Computed values

formula	space group	system	theory	remark	ΔE_f [eV]
tetragonal Fe11Co5	P4/mmm, #123	neutral vacancy on the Fe sublattice (site 2 of 4), Fe-rich limit, 32-atom supercell	r²SCAN	-	2.12
rhombohedral ordered Ga0.875Al0.125As0.875Sb0.125	R3m, #160	neutral Sb-on-Ga antisite defect (site 3 of 7), 48-atom cell, chemical potentials of the pure elements	r²SCAN	-	2.72
orthorhombic In5Bi2Te	Fmm2, #42	neutral vacancy on the Te sublattice, 32-atom cell, chemical potentials of the pure elements	LDA	doubtful: it includes the strain energy of another functional's geometry	1.83
Ag3Al5	P2/m	neutral Al-on-Ag antisite (next to 5 Ag and 7 Al), 32-atom cell, Ag-rich	optB88-vdW	doubtful: it includes the strain energy of another functional's geometry	0.27
monoclinic ordered CdS0.25Se0.625Te0.125	Cm, #8	neutral vacancy on the Se sublattice (site 5 of 5), 32-atom cell, chemical potentials of the pure elements	HSE	-	2.93
monoclinic Zr3Pd2Zn7	C2/m, #12	neutral vacancy on the Zr sublattice (20-fold site), 36-atom cell, chemical potentials of the pure elements	HSE	doubtful: it includes the strain energy of another functional's geometry	3.75
monoclinic Ir2Co5Ni3	Cm, #8	neutral vacancy on the Ir sublattice (next to 4 Co, 3 Ir and 5 Ni), 30-atom cell, chemical potentials of the pure elements	GGA-PBEsol	-	1.69
trigonal ordered Cd0.5Zn0.5O	P3m1, #156	neutral vacancy on the O sublattice (site 4 of 6), 36-atom cell, chemical potentials of the pure elements	r²SCAN	-	4.25
monoclinic Ni3Al8	C2/m, #12	neutral vacancy on the Al sublattice (site 4 of 4), Al-rich limit, 33-atom supercell	r²SCAN	doubtful: it includes the strain energy of another functional's geometry	0.21
monoclinic YScAl2N4	P2/m, #10	neutral vacancy on the Y sublattice, 32-atom cell, chemical potentials of the pure elements	PET-OMat-S (machine-learned potential)	-	7.34
hexagonal ZrNi3Ge2	P63/mmc, #194	neutral Zr-on-Ni antisite defect (7-fold site), 36-atom cell, chemical potentials of the pure elements	r²SCAN	-	1.40
hexagonal PdMoP2	P63/mmc, #194	neutral vacancy on the Pd sublattice, 32-atom cell, chemical potentials of the pure elements	SevenNet-0 (machine-learned potential)	-	0.75